Calculated properties

* double perovskite WCoCa2O6, neutral missing W atom (v_W), 40-atom supercell, referenced to the pure elements: BEEF-vdW (remark: doubtful: it includes the strain energy of another functional's geometry) defect formation energy 7.6 eV
* trigonal VTiZr2S8 (P-3m1, trigonal), neutral H at an interstitial site (H_i), 36-atom supercell, referenced to the pure elements: r2SCAN+D3(BJ) (remark: doubtful: the cells may differ in a second way, such as a distortion that only some of them made, so their differences needn't come from the stated change) defect formation energy 1.3 eV
* orthorhombic AgCsSe4 (P212121, orthorhombic), neutral missing Se atom (v_Se) (next to 2 Ag and 1 Se), 24-atom supercell, referenced to the pure elements: SCAN (remark: doubtful: it includes the strain energy of another functional's geometry) defect formation energy 0.7 eV
* hexagonal GaMnMg14 (P-6m2, hexagonal), neutral missing Mg atom (v_Mg) (next to 10 Mg and 2 Mn), 48-atom supercell, referenced to the pure elements: rMS-RPBEl (remark: doubtful: it includes the strain energy of another functional's geometry) defect formation energy 0.9 eV
* tetragonal Ag3AuY4 (P4/mmm, tetragonal), neutral missing Ag atom (v_Ag) (site 1 of 2), 32-atom supercell, referenced to the pure elements: PET-MAD-S 1.6 (machine-learned potential) defect formation energy 1.4 eV
* rhombohedral IrCa2B (R3m, rhombohedral), neutral missing Ca atom (v_Ca) (site 2 of 2), 28-atom supercell, referenced to the pure elements: mBEEF (remark: doubtful: it includes the strain energy of another functional's geometry) defect formation energy 1.7 eV
* rhombohedral ordered In0.875Al0.125As (R3m, rhombohedral), neutral missing In atom (v_In) (site 5 of 7), 48-atom supercell, referenced to the pure elements: r2SCAN+D3(BJ)-ATM (remark: doubtful: it includes the strain energy of another functional's geometry) defect formation energy 4.0 eV
* trigonal Al2TaHf3C2 (P3m1, trigonal), neutral native C interstitial (C_i), 32-atom supercell, referenced to the pure elements: DFT (PBEsol) defect formation energy 1.0 eV
* tetragonal In2ZnZr3 (P4/mmm, tetragonal), neutral missing Zn atom (v_Zn), 24-atom supercell, referenced to the pure elements: HSE06 hybrid DFT (remark: doubtful: it includes the strain energy of another functional's geometry) defect formation energy 2.3 eV
* rhombohedral MoV3Ta2 (R-3m, rhombohedral), neutral N at an interstitial site (N_i), 24-atom supercell, referenced to the pure elements: DFT (PBEsol) defect formation energy -0.9 eV
* monoclinic ordered Ta0.6Nb0.4W (P2/m, monoclinic), neutral Nb antisite on the W site (Nb_W) (next to 2 Nb, 2 Ta and 4 W), 40-atom supercell, referenced to the pure elements: rev-vdW-DF2 (remark: doubtful: it includes the strain energy of another functional's geometry) defect formation energy 0.1 eV
* Ga5Al3P5As3 (P1), neutral Ga vacancy (site 3 of 5), 32-atom cell, from the pure elements: DFT-LDA (remark: doubtful: it includes the strain energy of another functional's geometry) defect formation energy 2.7 eV
* triclinic Ti3Zr4N7 (P-1, triclinic), neutral missing Ti atom (v_Ti) (site 2 of 2), 28-atom supercell, referenced to the pure elements: rMS-RPBEl (remark: doubtful: it includes the strain energy of another functional's geometry) defect formation energy 2.8 eV
* trigonal ordered Sn0.0625Si0.9375 (P3m1, trigonal), neutral missing Si atom (v_Si) (site 9 of 15), 64-atom simulation cell, Si-rich chemical potentials: DFT-LDA (remark: doubtful: it includes the strain energy of another functional's geometry) defect formation energy 3.2 eV
* orthorhombic GaPt3Ba2 (Pmm2, orthorhombic), neutral native Ba interstitial (Ba_i), 24-atom supercell, referenced to the pure elements: DFT (PBEsol) defect formation energy 1.3 eV
* orthorhombic ordered Hf0.5Zr0.5N (Pmmn, orthorhombic), neutral missing Zr atom (v_Zr), 32-atom supercell, referenced to the pure elements: vdW-DF2 (remark: doubtful: it includes the strain energy of another functional's geometry) defect formation energy 2.4 eV